compound & space group & case & method & remark & ΔE$_{f}$ [eV atom⁻¹] \\
\hline
Fe2Co5 & C2/m & - & LDA & doubtful: it includes the strain energy of another functional's geometry & 0.10 \\
InAlO$_{3}$ & R3c & - & vdW-DF-cx & doubtful: it includes the strain energy of another functional's geometry & -2.42 \\
SrCuSb & P6$_{3}$/mmc & - & PET-OMAD-S (machine-learned potential) & - & -0.71 \\
ordered W$_{0.5}$Mo$_{0.5}$Se$_{2}$ & Pm & 2D form, 1 ML & LDA & doubtful: it includes the strain energy of another functional's geometry & -0.62 \\
CoNiSi$_{4}$ & R-3m & - & PBEsol & - & -0.56 \\
SrCaCd4Sb4 & P-3m1 & - & PBE & doubtful: it includes the strain energy of another functional's geometry & -0.47 \\
ordered InSe$_{0.875}$S$_{0.125}$ & Pm & - & PET-OMAD-S+D3(BJ) (machine-learned potential) & - & -0.45 \\
CoPtNi & I4mm & - & PBEsol & - & -0.04 \\
Al3AsSb2 & P3m1 & - & MACE-MPA-0 (machine-learned potential) & - & -0.24 \\
ordered Sc$_{0.6}$In$_{0.4}$N & C2/m & - & TPSS & doubtful: it includes the strain energy of another functional's geometry & -1.08 \\
CaMg7Si4 & P-43m & - & MACE-MPA-0+D3(BJ) (machine-learned potential) & - & -0.15 \\
LaOBiS$_{2}$ & P4/nmm & - & PBE+D3(BJ) & - & -1.89 \\